Computed values

1. O-Ru(dmpd)*-decorated amorphous HfO2 (6.7 OH per nm²), made by O-H* + Ru(dmpd)2 → O-Ru(dmpd)* + Hdmpd, reaction Ru(dmpd)* + H2 → RuH(dmpd)* + H* (with that H on an atom that held the fragment), lateral cell area 1.19 nm², under 10 Pa of gas: transition-state theory on rev-vdW-DF2//r2SCAN+rVV10 (remark: not checked against measurements; one patch of a glass that a learned potential made; the precursor's own reaction is doubtful) log10 of the rate constant of the reaction from the adsorbed state in s⁻¹ (250 °C) 4.4